Calculated properties

HSE03 run on La2CoNiN in P4/mmm finished: theoretical E_g = 0.00 eV